DFT results

We ran rVV10 on O6Os2Rb beta-pyrochlore and found that its magnetic moment is 0.00 μB per atom.